We ran r²SCAN on Ac2HAsO2 (Imm2) and found that its calculated band gap E_g is 1.10 eV.
We ran HSE on the cesium silver gold antimonide Cs3Ag2AuSb2 (C2/m) and found that its calculated band gap E_g is 1.78 eV.
We ran r²SCAN on NH4SnI5 (P-42m) (no spin) and found that its calculated band gap E_g is 1.64 eV.
Measurements on TlBiS2 (R-3m) find a band gap of 0.4 eV. We ran HSE on TlBiS2 (thallium bismuth disulfide) (R-3m) and found that its calculated band gap E_g is 0.79 eV.